Calculated properties

## wurtzite AlN [P63mc], W on Al's site, charge +2, spin 1/2, about Cs symmetry, nucleus: Al with 4 N at 1.87 to 1.96 Å, 3.23 Å from the atom with the most spin
PBEsol on HSE06 geometries results
aluminum-27 nuclear quadrupole coupling eQV_zz/h: 6.06 MHz
N↑ − N↓ in the atom's Voronoi cell: 0.015 electrons

## α-Al2O3, Mg_Al-Ca_Al associate, charge -1, spin 1/2, about C1 symmetry, nucleus: Al with 6 O at 1.85 to 1.98 Å, 2.8 Å from the atom with the most spin
PBEsol on HSE06 geometries results
aluminum-27 nuclear quadrupole coupling eQV_zz/h: -2.33 MHz
N↑ − N↓ in the atom's Voronoi cell: -0.003 electrons